Calculated properties

AlSc3Y2N6 (C2, No. 5), Zr_Sc defect (site 2 of 3), 1 in 12 by r2SCAN → substitutional energy 0.02 eV
Mg5In4Ga (P4/mmm), neutral Ga vacancy, 40-atom cell, from the pure elements by PET-OMat-S (machine-learned potential) (remark: doubtful: it relaxed to a cell whose proportions differ from the given one's by over 8%) → formation enthalpy 0.45 eV
PtTe5 (P2/m, No. 10), (100) surface plane, 10.2 Å film by HSE06 (remark: doubtful: it includes the strain energy of another functional's geometry) → surface energy σ 0.25 J/m^2
TiZrHf2N4 (R-3m, No. 166), (11-20) surface plane, 6.3 Å film by PBEsol (remark: doubtful) → density of states within about 0.2 eV of the Fermi energy 0.477 states/eV per atom